Computed values

alpha-BFO(11-20) surface, O termination above O and O | r2SCAN+U | surface energy γ: 1.15 J m-2
Ag3SbS4(100) surface [Pmn21, No. 31], AgS termination above AgSbS2 | r²SCAN | surface energy γ: 0.31 J m-2
Y2CoB10(201) surface [Pbam, No. 55], 2 B termination above B | r²SCAN | surface energy γ: 1.88 J m-2
aluminum thallium sulfate(01-14) surface [P-3m1, No. 164], 2 O termination above O | r²SCAN | surface energy γ: 1.11 J m-2
chalcopyrite ZnGeAs2 [I-42d], (110) surface, ending in ZnGeAs2 over ZnGeAs2 | r²SCAN | surface energy γ: 0.71 J m-2
AlV2O4(001) surface [I41/amd, No. 141], half a plane of V2O4 termination above Al | r²SCAN | surface energy γ: 2.00 J m-2
HfZr5N3(110) surface [Cmmm, No. 65], half a plane of N termination above Hf | r²SCAN | surface energy γ: 2.02 J m-2
ordered BeTe0.6Se0.4(1110) surface [I-4m2, No. 119], Be5Te3Se2 termination above Be5Te3Se2 | r²SCAN | surface energy γ: 0.43 J m-2
LaRh(010) surface [Cmcm, No. 63], La termination above Rh | r²SCAN | surface energy γ: 0.70 J m-2
lanthanum diarsenide(10-2) surface [P21/c, No. 14], As termination above LaAs | r2SCAN+rVV10 | surface energy γ: 0.77 J m-2
MnSe2O5(110) surface [C2/c, No. 15], Se termination above O | r2SCAN+U | surface energy γ: 0.29 J m-2
B2 TiCo(111) surface [Pm-3m, No. 221], half a plane of Co termination above Ti | r²SCAN | surface energy γ: 2.71 J m-2
Zr2FePdBi2(110) surface [I-42d, No. 122], Zr2FePdBi2 termination above Zr2FePdBi2 | r²SCAN | surface energy γ: 1.37 J m-2
CsAgBr2 [Cmcm], (010) surface, ending in Br over Cs | r2SCAN+rVV10 | surface energy γ: 0.19 J m-2
Ba2MgBi2(100) surface [Cmc21, No. 36], Ba2MgBi2 termination above Ba2MgBi2 | r2SCAN+rVV10 | surface energy γ: 0.77 J m-2
Ca13Al14(10-1) surface [C2/m, No. 12], 2 Ca termination above Ca | r²SCAN | surface energy γ: 0.75 J m-2
Eu3Cu2Zn2P4(10-10) surface [P-3m1, No. 164], half a plane of Eu termination above CuZnP2 | r²SCAN | surface energy γ: 1.17 J m-2
C17H9Cl2NO3Pb [P-1], (100) surface, ending in Cl over H | r2SCAN+rVV10 | surface energy γ: 0.19 J m-2
silicon dioxide(110) surface [I-42d, No. 122], O termination above Si | r²SCAN | surface energy γ: 2.18 J m-2 [lab value: SiO2 (amorphous, fused silica): mean surface energy = 0.3 J/m² (approximate, solid-vapour)]
BaIn2P2 [P21/m], (10-1) surface, ending in In over 2 P | r2SCAN+rVV10 | surface energy γ: 0.73 J m-2
SrMnGe [P4/nmm], (001) surface, ending in Sr over Ge | r²SCAN | surface energy γ: 0.37 J m-2
NaCdSb(100) surface [Pnma, No. 62], Na termination above Cd | r2SCAN+rVV10 | surface energy γ: 0.45 J m-2
BaMn2Ge2(001) surface [I4/mmm, No. 139], half a plane of Ba termination above Ge | r²SCAN | surface energy γ: 0.83 J m-2
C15 HfCo2 [Fd-3m], (110) surface, ending in half a plane of Co over HfCo | r²SCAN | surface energy γ: 2.63 J m-2